r2SCANh gives Mg12Sb6ON17 (P1) a formation energy of -0.59 eV per atom.

r²SCAN gives TlBi7V8O32 (P1) (no spin) a formation energy of -2.06 eV per atom.

r2SCAN+rVV10 gives Ca2 Cl3 F1 I1 Li1 (#2) a formation energy of -2.65 eV per atom.

r²SCAN predicts that Al1 Nd1 Ni1 (#189) has a formation energy of -0.51 eV per atom.